monoclinic YGaAl2N4 (C2/m), uniaxially strained by -1% along [100]; r2SCAN; maximum distance from Al to its first-shell neighbors: 2.294 Å; ⟨ε⊥⟩: 0.268 %
orthorhombic CoAl7 (Pmmm), +1.5% isotropic strain within the (001) plane; PBEsol; maximum distance from Al to its first-shell neighbors: 2.911 Å; out-of-plane strain normal to (001): -1.109 %